Computed values

When Ni2In-type MnCoGe (uniaxial [11-20] strain of +1.5%) is calculated with DFT (PBEsol), the V/N is 11.8 Å³/atom.

When Zn2Hg4Se5Te (#156) (+3% (10-10) biaxial strain) is calculated with DFT (PBEsol), the V/N is 28.3 Å³/atom.